First-principles data

The reaction N-H* + Sn(NMe2)4 → N-Sn(NMe2)3* + HNMe2 (first ligand exchange) on α-cristobalite SiO2(101) with 4.9 NH2 per nm² (1.63 nm² cell) was studied in transition-state theory on HSE06-D3(BJ)//r²SCAN+rVV10 (remark: r2SCAN+rVV10 missed its lab check on barriers; the surface is metastable, as it has a lower form), where its log10 of the rate constant of crossing the barrier in s⁻¹ (from the adsorbed state, 100 °C) equals 4.1, its log10 of the rate constant of crossing the barrier in s⁻¹ (from the adsorbed state, 200 °C) equals 5.9, its log10 of the rate constant of crossing the barrier in s⁻¹ (from the adsorbed state, 300 °C) equals 7.1 and its log10 of the rate constant of crossing the barrier in s⁻¹ (from the adsorbed state, 400 °C) equals 7.9.